Calculated properties

* CaIn2SnCl6 [R3]: r2SCAN+rVV10 energy offset between the first and second valence bands 0.05 eV